First-principles data

tetragonal Ta2Co [I4/mcm, #140], Ir_Co, 1 in 8 | HSEsol | density of states within about 0.4 eV of the Fermi level: 0.632 states/eV per atom
orthorhombic AuIn3SnSb [Pmm2, #25] | HSE | density of states within about 0.4 eV of the Fermi level: 0.442 states/eV per atom
Ti5Si3 [P63/mcm], Ni substituting for Ti (15-fold site), 1 in 20 | GGA-PBEsol | density of states within about 0.4 eV of the Fermi level: 0.739 states/eV per atom
FeCo2Ga [Fm-3m] | WC | density of states within about 0.4 eV of the Fermi level: 0.523 states/eV per atom | spin polarisation near the Fermi level: -18.16 % | largest spin moment on one atom: 2.647 μB
tetragonal LuCo2Ge2 [I4/mmm, #139], Ga_Ge, 1 in 10 | r2SCAN+SOC | density of states within about 0.4 eV of the Fermi level: 0.519 states/eV per atom
rhombohedral TiNb2AlC3 [R3m, #160] | GGA-PBEsol | density of states within about 0.4 eV of the Fermi level: 0.431 states/eV per atom
monoclinic ordered Cs1.5KNa0.5As [C2/m, #12] | GGA-PBEsol | density of states within about 0.4 eV of the Fermi level: 0.672 states/eV per atom
triclinic ordered Hf0.5Zr1.5NbVN4 [P1, #1] | r²SCAN | density of states within about 0.4 eV of the Fermi level: 0.259 states/eV per atom | energy of mixing from Hf2NbVN4 and Zr2NbVN4 in the Cm structure: 0.672 meV/atom
rock salt GaTe [Fm-3m, #225] | N12 (remark: doubtful) | density of states within about 0.4 eV of the Fermi level: 0.457 states/eV per atom
trigonal ZrMoS4 [P-3m1, #164] | r²SCAN | density of states within about 0.4 eV of the Fermi level: 0.227 states/eV per atom
rhombohedral Ba2Pt6AlP [R-3m, #166], Al_Pt^0, 30-atom cell | r²SCAN | density of states within about 0.4 eV of the Fermi level: 0.354 states/eV per atom
rhombohedral Ca4Zn3Sn [R-3m, #166], Ga_Zn (8-fold site), 1 in 12 | BLYP | density of states within about 0.4 eV of the Fermi level: 0.570 states/eV per atom
trigonal Ga2Al4N5P [P3m1, #156], N_i^0, 36-atom cell | rSCAN | density of states within about 0.4 eV of the Fermi level: 0.077 states/eV per atom
trigonal HfTiN [P3m1, #156], O_N, 1 in 9 | HSEsol | density of states within about 0.4 eV of the Fermi level: 0.508 states/eV per atom
LaZn2Al2 [I4/mmm], Hg substituting for Al, 1 in 10 | DFT-LDA | density of states within about 0.4 eV of the Fermi level: 0.370 states/eV per atom
6R-TaS2 [R3m, #160], F_S (site 4 of 4), 1 in 16 | r2SCAN+D3(BJ)+SOC | density of states within about 0.4 eV of the Fermi level: 0.501 states/eV per atom
tetragonal Ti5CN4 [I4/mmm, #139], V_C^0, 50-atom cell | DFT-LDA | density of states within about 0.4 eV of the Fermi level: 0.400 states/eV per atom
Pd6InSb [P-6m2], neutral N interstitial, 24-atom cell | GGA-PBEsol | density of states within about 0.4 eV of the Fermi level: 0.432 states/eV per atom
tetragonal Rh2ZnIn5 [P4_2/m, #84], Zn_In^0 (2-fold site), 32-atom cell | r2SCAN+SOC | density of states within about 0.4 eV of the Fermi level: 0.301 states/eV per atom
tetragonal Bi2CuO4 [I4/mmm, #139] | r2SCAN+D3(BJ)-ATM | density of states within about 0.4 eV of the Fermi level: 0.228 states/eV per atom
monoclinic Ti7PtC5 [Cm, #8], far pair | OFR2 | density of states within about 0.4 eV of the Fermi level: 0.551 states/eV per atom
trigonal As [P-3m1, #164], N_i^0, 36-atom cell | rVV10 | density of states within about 0.4 eV of the Fermi level: 0.124 states/eV per atom
Ni2Cu4Al9 [P-3m1] | r²SCAN | density of states within about 0.4 eV of the Fermi level: 0.212 states/eV per atom
WRu6Al5 [Cmmm] | optB88-vdW | density of states within about 0.4 eV of the Fermi level: 0.541 states/eV per atom